First-principles data

| Compound | Case | Functional | Remark | XPS chemical shift of As 3d5/2 from the substrate component [eV] |
|---|---|---|---|---|
| pristine GaAs(110) | surface As atom (bonded to 3 Ga, and to Ru of the adsorbate; 0.1 Å below the adsorbate-free surface's top heavy atom) beside intact adsorbed RuO4, surface coverage 0.74 nm⁻² | HSE06 ΔSCF on r2SCAN+rVV10 geometries | its lab check passed, but had no case like this; partly dissociated, with a bond stretched by over 18%; a bond of the surface opens | 0.59 |